Computed values

- orthorhombic lanthanum yttrium sulfide [No. 62]: DFT-r2SCAN optical dielectric constant 6.91, ionic permittivity 11.8, real part of the refractive index 2.63, double refraction 0.037, reflectance R (hν < E$_{g}$) 0.201, optical polarizability 18.6 Å³ per formula unit
- tetragonal thallium selenoiodide [No. 128]: r²SCAN and r²SCAN+rVV10 optical dielectric constant 7.04, ionic permittivity 11.3, real part of the refractive index 2.65, double refraction 0.118, reflectance R (hν < E$_{g}$) 0.205, optical polarizability 64.4 Å³ per formula unit
- rhombohedral Sr$_{4}$TeS$_{3}$ [No. 166]: r²SCAN and r²SCAN+rVV10 optical dielectric constant 4.66, ionic permittivity 5.84, real part of the refractive index 2.16, double refraction 0.022, reflectance R (hν < E$_{g}$) 0.135, optical polarizability 30.9 Å³ per formula unit
- orthorhombic Nd$_{3}$S$_{2}$Br$_{5}$ [No. 62]: r²SCAN and r²SCAN+rVV10 optical dielectric constant 4.95, ionic permittivity 8.32, real part of the refractive index 2.22, double refraction 0.083, reflectance R (hν < E$_{g}$) 0.144, optical polarizability 37.6 Å³ per formula unit
- monoclinic Na$_{2}$BeSiO$_{4}$ [No. 14]: DFT-r2SCAN optical dielectric constant 2.49, ionic permittivity 4.04, real part of the refractive index 1.58, double refraction 0.011, reflectance R (hν < E$_{g}$) 0.050, optical polarizability 6.80 Å³ per formula unit
- orthorhombic SrCo(AsO$_{4}$)(OH) [No. 19]: DFT-HSE06 optical dielectric constant 3.17, real part of the refractive index 1.78, double refraction 0.020, reflectance R (hν < E$_{g}$) 0.079, optical polarizability 10.6 Å³ per formula unit
- hexagonal antiperovskite Ba$_{3}$BiN: DFT-HSE06 optical dielectric constant 9.21, real part of the refractive index 3.03, double refraction 0.088, reflectance R (hν < E$_{g}$) 0.254, optical polarizability 29.3 Å³ per formula unit
- SrInF5 [C2/c]: DFT-r2SCAN optical dielectric constant 2.02, ionic permittivity 4.29, real part of the refractive index 1.42, double refraction 0.009, reflectance R (hν < E$_{g}$) 0.030, optical polarizability 7.55 Å³ per formula unit